DFT results

Crystal  Symmetry  System  Functional  Remark  Result
HfZrN2  P-6m2  -  DFT-PBE  doubtful  mean Fermi speed 4.740 10⁵ m/s
Sr2InPO6  Fm-3m  (110) surface, 10.9 Å film  HSE06@PBE  -  calculated band gap 1.82 eV